First-principles data

| crystal | system | functional | zero-point contribution to the reaction energy, referenced to the separated reactants and taken to the product [eV] |
|---|---|---|---|
| (2×1) Si(100) with F on every dimer atom, one each | etch step (*Si)2(*SiF)SiF + F2(g) → (*Si)(*SiF)SiF2 + *SiF (F2 breaking the Si-Si back bond), 1.18 nm^2 surface supercell | r2SCAN+rVV10 | 0.08 |